Computed values

Crystal	Method	Remark	ETS for permeation (relative to the free atom) [eV]	Energy relative to ½ Br2 at the transition state for passing through [eV]	Penetration TS energy referenced to an adatom on the defect-free sheet [eV]
one Br atom on free-standing graphene with a four-atom hole (one C and its three neighbours) whose 6 rim atoms each carry one H	rev-vdW-DF2 on r2SCAN+rVV10 geometries	r2SCAN+rVV10 missed the one such barrier measured; partly strain, at r2SCAN+rVV10's lattice constant	0.51	1.75	1.37